First-principles data

r2SCAN gives Pd13Ga2 in C2/m a bulk modulus of 182 GPa.

r2SCAN predicts that RbAg3Sb2 in C2/m, #12 has a bulk modulus of 41 GPa.

r2SCAN gives Ba4Ir6O19 in I23, #197 a bulk modulus of 121 GPa.

r2SCAN+rVV10 predicts that Ba4TiSb4 in P-43n, #218 has a bulk modulus of 34 GPa.

r2SCAN+rVV10 gives CuSe3Br in Pmna, #53 a bulk modulus of 25 GPa.

r2SCAN+rVV10 predicts that Al7Si16AsO48 in P1, #1 has a bulk modulus of 55 GPa.

r2SCAN gives Mo24AgSi7 in Im-3, #204 a bulk modulus of 262 GPa.

r2SCAN+rVV10 predicts that Ca4As3 in Pbam, #55 has a bulk modulus of 46 GPa.

PBEsol predicts that Mn6Si2B in P-62m, #189 has a bulk modulus of 190 GPa.

r2SCAN+rVV10 gives Na2PdF5 in P2_1/c, #14 a bulk modulus of 46 GPa.

r2SCAN gives FeCoPt2 in P4/mmm, #123 a bulk modulus of 223 GPa.

r2SCAN gives Zr9O2N4 in P-3c1, #165 a bulk modulus of 199 GPa.

r2SCAN predicts that hexagonal β-CuSCN has a bulk modulus of 53 GPa.

r2SCAN predicts that Sr2Ag6In in P-3m1 has a bulk modulus of 58 GPa.

r2SCAN predicts that Mg2PtSn in P6_3/mmc, #194 has a bulk modulus of 94 GPa.

r2SCAN predicts that CoPt5 in Cmmm, #65 has a bulk modulus of 250 GPa.

r2SCAN predicts that Mn8Co in I4/mmm, #139 has a bulk modulus of 92 GPa.

r2SCAN predicts that PdAl7W12O48 in P1 has a bulk modulus of 35 GPa.

r2SCAN+U gives Mg24HgZn4Ni3O32 in I4/mmm, #139 a bulk modulus of 171 GPa.

r2SCAN gives Hf5Zr3N2 in C2/m, #12 a bulk modulus of 137 GPa.

r2SCAN predicts that LiHf2Re in Fm-3m has a bulk modulus of 144 GPa.

r2SCAN predicts that Pd5InSi in P4/mmm, #123 has a bulk modulus of 168 GPa.

r2SCAN gives IrGe4 in P3_121, #152 a bulk modulus of 123 GPa.

r2SCAN gives LiTmW2O8 in P2/c (no spin) a bulk modulus of 102 GPa.